{"compound": "diamond cubic silicon", "space_group": "Fd-3m", "system": "N on a lattice site adjacent to an interstitial O atom, charge +1, atom: O with 2 Si at 1.61 to 1.65 Å, part of the defect", "method": "r²SCAN ΔSCF", "remark": "such values missed their lab check; one k-point can split like atoms by about 0.3 eV", "O 1s core-level shift with respect to the oxygen interstitial in the 0 charge state [eV]": 0.67, "initial-state term of ΔE_B(O 1s) (reference: interstitial O, defect charge 0) [eV]": 0.72, "final-state contribution to the O 1s core-level shift relative to interstitial O in charge state 0 [eV]": -0.05}
{"compound": "a-In-Ga-O (cation ratio In:Ga = 1:1)", "system": "O atom (neighbours Ga at 1.83 Å (which has 4 O), In at 2.11 Å (6 O), In at 2.12 Å (5 O); 2.74 Å from the defect) at an O vacancy holding one H (charge +1; as H on metal; the missing O was bonded to 2 In and 1 Ga; nearest metals Ga at 1.7 Å, In at 2.1 Å, In at 2.8 Å, Ga at 3.1 Å and Ga at 3.2 Å)", "method": "r²SCAN ΔSCF", "remark": "not checked against measurements; a learned potential made the glass; without the cell's charged background, about 0.2 eV higher per unit of positive charge", "O 1s binding energy relative to the average for oxygen in the defect-free film [eV]": 0.05}